First-principles data

Within HSE06 hybrid DFT, Br substituting for Ge in pyrite-type GeN2 [Pa-3] (1 in 8) (remark: doubtful) is found to have a calculated largest energy gap near the Fermi level of 0.732 eV.
Within DSH, the neutral Pt_Si defect in Pt₅Ti₅Ge₃Si₂ [Imm2] (30-atom simulation cell) (remark: doubtful: the moment doesn't fit the electron count, so bands are partly filled on this k-mesh) is found to have a calculated largest energy gap near the Fermi level of 0.699 eV, a calculated highest occupied to lowest unoccupied eigenvalue gap of 0.000 eV, a total magnetization of the cell of 1 Bohr magnetons and a maximum spin magnetic moment on a single atom of 0.207 Bohr magnetons.
Within r2SCAN meta-GGA, the neutral V_S defect (next to 3 Cr and 1 Zn) in Cr₄ZnMnS₈ [F-43m] (28-atom simulation cell) is found to have a calculated largest energy gap near the Fermi level of 0.277 eV and a calculated highest occupied to lowest unoccupied eigenvalue gap of 0.277 eV.
Within r2SCAN meta-GGA, the O_N defect (site 3 of 3) in TaAlMg₂N₄ [Pmn2₁] (1 of 16 replaced) is found to have a calculated largest energy gap near the Fermi level of 2.862 eV and a calculated highest occupied to lowest unoccupied eigenvalue gap of 0.797 eV.
Within DFT-LDA, Al₇InP₈ [Cm] is found to have a calculated largest energy gap near the Fermi level of 0.901 eV and a calculated highest occupied to lowest unoccupied eigenvalue gap of 0.901 eV.
Within HSE06 hybrid DFT, the Te_Br defect in K₃F₂Br [Immm] (1 of 5 replaced) is found to have a calculated largest energy gap near the Fermi level of 3.041 eV, a calculated highest occupied to lowest unoccupied eigenvalue gap of 1.330 eV and a total magnetization of the cell of 1 Bohr magnetons.
Within AM05, MgCd3Se4 [P3m1] is found to have a calculated largest energy gap near the Fermi level of 0.923 eV and a calculated highest occupied to lowest unoccupied eigenvalue gap of 0.923 eV.
GaF₃ [Cmcm] was studied in DD-r2SCANH, where its calculated largest energy gap near the Fermi level equals 11.95 eV and its calculated highest occupied to lowest unoccupied eigenvalue gap equals 11.95 eV. Experimentally, GaF3 (R-3c) has a band gap of 9.8 eV.
Within GW (G0W0 from r2SCAN), ZnCd₂Te₃ [Pm] is found to have a calculated largest energy gap near the Fermi level of 1.621 eV and a calculated highest occupied to lowest unoccupied eigenvalue gap of 1.621 eV.
The I_Br defect (1-fold site) in NbOBr₃ [P-42₁m] (1 of 24 replaced) was studied in HSE06+D3, where its calculated largest energy gap near the Fermi level equals 2.683 eV and its calculated highest occupied to lowest unoccupied eigenvalue gap equals 2.683 eV.
Within DFT (PBEsol), SrLaAgSeTe2 [Cmcm] is found to have a calculated largest energy gap near the Fermi level of 0.965 eV and a calculated highest occupied to lowest unoccupied eigenvalue gap of 0.965 eV.
The Cd_Zn defect (site 2 of 4) in Zn₈S₇Se [P-4m2] (6.25% Cd doping) was studied in GW (G0W0 from PBE), where its calculated largest energy gap near the Fermi level equals 2.869 eV and its calculated highest occupied to lowest unoccupied eigenvalue gap equals 2.869 eV.